First-principles data

Crystal & System & Functional & Remark & Result \\
\hline
dissociation step MoO2(NH3)Br2(ad) → MoO2Br2(ad) + NH3(ad) on β-Mo2N(001) with mixed Mo/N termination & - & harmonic transition-state theory on r2SCAN+rVV10//rev-vdW-DF2 & the same calculation in rev-vdW-DF2 missed its lab check on barriers; the program warned about an electronic state; a lower minimum than the products' lies just after the saddle & log10 of the backward rate constant in site⁻¹ s⁻¹ at 300 °C and unit coverages 4.4 \\
reaction MoH((CH3)3CN)2Cl* + H* → Mo((CH3)3CN)2Cl* + H2* on Mo(110) & - & harmonic transition-state theory on rev-vdW-DF2 & this method missed its lab check on barriers; probably too high; only an estimate, as no saddle converged; further bonds break past the saddle & log10 of the backward rate constant in site⁻¹ s⁻¹ at 300 °C and unit coverages 12.8 \\
*CHCHCHCHCO + *O → *CCHCHCHCO + *OH on Co(0001) & - & harmonic transition-state theory on r2SCAN+rVV10//rev-vdW-DF2 & the same calculation in rev-vdW-DF2 missed its lab check on barriers; its magnetic state may differ from rev-vdW-DF2's & log10 of the backward rate constant in site⁻¹ s⁻¹ at 300 °C and unit coverages 5.2 \\
the reaction CH2CCHCCH* → CH2CCHC* + CH* on Al-terminated θ-CuAl2(001) & - & harmonic transition-state theory on rev-vdW-DF2 & this method missed its lab check on barriers; the surface itself rearranges & log10 of the backward rate constant in site⁻¹ s⁻¹ at 300 °C and unit coverages 0.4 \\
reaction Al(C2H5)(acac)* → Al(acac)* + C2H5* on Al/Co-terminated CoAl(110) & acac: acetylacetonate & harmonic transition-state theory on r2SCAN+rVV10//rev-vdW-DF2 & the same calculation in rev-vdW-DF2 missed its lab check on barriers; the slab's lower magnetic state isn't used & log10 of the backward rate constant in site⁻¹ s⁻¹ at 300 °C and unit coverages 7.8 \\
elementary step cyclo[C(CH2CH3)(SiI2)CHCHCHCH]* → C5H4Et* + SiI2* on the NiSi(111) surface terminated by both nickel and silicon & - & harmonic transition-state theory on RPBE//rev-vdW-DF2 & the surface itself rearranges; a bond is so stretched that an adsorbate may be little more than its pieces & log10 of the backward rate constant in site⁻¹ s⁻¹ at 300 °C and unit coverages 1.5 \\
reaction H2* → 2 H* on Ru(0001) precovered with 1.9 dmpd per nm² & 1.59 nm² cell, dmpd: 2,4-dimethylpentadienyl & harmonic transition-state theory on RPBE//rev-vdW-DF2 & - & log10 of the backward rate constant in site⁻¹ s⁻¹ at 300 °C and unit coverages 8.0; log₁₀ of the reaction probability per gas-surface collision at 300 °C, without blocking by the layer -1.8 \\
elementary step I2* → 2 I* on RhAl(110) with mixed Al/Rh termination & - & harmonic transition-state theory on optB88-vdW//rev-vdW-DF2 & the same calculation in rev-vdW-DF2 missed its lab check on barriers; no saddle, as the path falls straight to the products; a reactant or product has no intact minimum & log10 of the backward rate constant in site⁻¹ s⁻¹ at 300 °C and unit coverages 3.6 \\
the reaction Al(C2H5)3Cl* → Al(C2H5)2Cl* + C2H5* on Al/Ir-terminated IrAl(110) & - & harmonic transition-state theory on optB88-vdW//rev-vdW-DF2 & the same calculation in rev-vdW-DF2 missed its lab check on barriers; the barrier may be far too high, as the path may not begin at the reactant's lowest pose; the path may not begin at the reactant's pose; no saddle was found on the path & log10 of the backward rate constant in site⁻¹ s⁻¹ at 300 °C and unit coverages 1.5 \\
the reaction CHCHCCHCHC* → CCHCHCCHC* + H* on Si-terminated C49-TiSi2(021) (axes a < c < b) & - & harmonic transition-state theory on rev-vdW-DF2 & this method missed its lab check on barriers & log10 of the backward rate constant in site⁻¹ s⁻¹ at 300 °C and unit coverages 9.7 \\
the reaction SiI2OC(CH3)(CHC(CH3)(O))* → acac* + SiI2* on Co/Si-terminated CoSi(100) & acac: acetylacetonate & harmonic transition-state theory on optB88-vdW//rev-vdW-DF2 & the same calculation in rev-vdW-DF2 missed its lab check on barriers; the barrier may be too low, as DFT didn't follow the whole path & log10 of the backward rate constant in site⁻¹ s⁻¹ at 300 °C and unit coverages 6.2 \\
the reaction BBB* → B2* + B* on Al/Sc-terminated Al3Sc(111) & - & harmonic transition-state theory on r2SCAN+rVV10//rev-vdW-DF2 & the same calculation in rev-vdW-DF2 missed its lab check on barriers; the surface itself rearranges; an adsorbed atom has sunk below the surface & log10 of the backward rate constant in site⁻¹ s⁻¹ at 300 °C and unit coverages -3.0 \\
dissociation of adsorbed CHNH into adsorbed CH and NH on the Si-terminated (112) surface of tetragonal MoSi2 & - & harmonic transition-state theory on r2SCAN+rVV10//rev-vdW-DF2 & the same calculation in rev-vdW-DF2 missed its lab check on barriers; the surface itself rearranges & log10 of the backward rate constant in site⁻¹ s⁻¹ at 300 °C and unit coverages -5.4 \\
the reaction SiHCl3* → SiHCl2* + Cl* on Si-terminated tetragonal WSi2(112) & - & harmonic transition-state theory on RPBE//rev-vdW-DF2 & - & log10 of the backward rate constant in site⁻¹ s⁻¹ at 300 °C and unit coverages -5.2; log10 of the reaction probability per incident gas molecule at 300 °C -12.1 \\
SiH3SiHSiH3* → SiH3SiH* + SiH3* on Ni-terminated δ-Ni2Si(100) (b < a < c) & - & harmonic transition-state theory on rev-vdW-DF2 & this method missed its lab check on barriers; the barrier may be too low, as DFT didn't follow the whole path; only an estimate, as no saddle converged & log10 of the backward rate constant in site⁻¹ s⁻¹ at 300 °C and unit coverages 5.4 \\
the reaction CH2* → CH* + H* on Ir(111) precovered with 3.9 C per nm² & 1.03 nm² cell & harmonic transition-state theory on rev-vdW-DF2 & this method missed its lab check on clean surfaces' barriers; the layer rearranges into a lower form than its reference; the search may have missed a lower arrangement of the layer & log10 of the backward rate constant in site⁻¹ s⁻¹ at 300 °C and unit coverages 8.4 \\
Ti(CH3)2* + H* → Ti(CH3)* + CH4* on Al-terminated Al3Ti(110) & - & harmonic transition-state theory on rev-vdW-DF2 & this method missed its lab check on barriers; the saddle is only one stage's, and another may be higher; DFT didn't follow the whole path & log10 of the backward rate constant in site⁻¹ s⁻¹ at 300 °C and unit coverages 6.5 \\
the reaction star-C4* → CCC* + C* on Si-terminated NbSi2(10-12) & star-C4: three bare carbon atoms around a fourth & harmonic transition-state theory on RPBE//rev-vdW-DF2 & the surface itself rearranges; a lower minimum than the products' lies just after the saddle & log10 of the backward rate constant in site⁻¹ s⁻¹ at 300 °C and unit coverages 5.8 \\
RuCl4(ad) + Al(N(CH3)2)3(ad) → RuCl3(ad) + Al(N(CH3)2)3Cl(ad) on RuAl(100) (Al-terminated) & - & harmonic transition-state theory on r2SCAN+rVV10//rev-vdW-DF2 & the same calculation in rev-vdW-DF2 missed its lab check on barriers; a bond is so stretched that an adsorbate may be little more than its pieces; the barrier may be too low, as DFT didn't follow the whole path; only an estimate, as no saddle converged & log10 of the backward rate constant in site⁻¹ s⁻¹ at 300 °C and unit coverages 7.2 \\
reaction Rh(C2H4)2(Cp)* + H* → Rh(C2H4)2* + CpH* on Rh(211) & - & harmonic transition-state theory on rev-vdW-DF2 & this method missed its lab check on barriers; a pose with a barely broken bond is lower; only an estimate, as no saddle converged & log10 of the backward rate constant in site⁻¹ s⁻¹ at 300 °C and unit coverages -4.7 \\
SiH2I2* → SiH2I* + I* step on the Si-terminated RhSi(011) slab (MnP prototype, axes b < a < c) & - & harmonic transition-state theory on RPBE//rev-vdW-DF2 & it probably has a faster way to split & log10 of the backward rate constant in site⁻¹ s⁻¹ at 300 °C and unit coverages -4.4; log10 of the reaction probability per incident gas molecule at 300 °C -12.4 \\
splitting of Si2Cl6* into 2 SiCl3* on the PtSi(011) slab terminated by Si atoms (axes ordered b < a < c) & - & harmonic transition-state theory on RPBE//rev-vdW-DF2 & DFT didn't follow the whole path & log10 of the backward rate constant in site⁻¹ s⁻¹ at 300 °C and unit coverages -8.5; log10 of the reaction probability per incident gas molecule at 300 °C -16.2 \\
loss of one F atom from adsorbed AlFI to the surface, forming AlI* and F*, on Al-terminated Al3Ta(110) & - & harmonic transition-state theory on optB88-vdW//rev-vdW-DF2 & the same calculation in rev-vdW-DF2 missed its lab check on barriers; the surface itself rearranges & log10 of the backward rate constant in site⁻¹ s⁻¹ at 300 °C and unit coverages 12.0 \\
reaction W((CH3)3CN)* → W(CH3C(CH2)(CH3)N)* + H* on W(110) & - & harmonic transition-state theory on RPBE//rev-vdW-DF2 & the barrier may be far too high, as the path may not begin at the reactant's lowest pose & log10 of the backward rate constant in site⁻¹ s⁻¹ at 300 °C and unit coverages -0.2 \\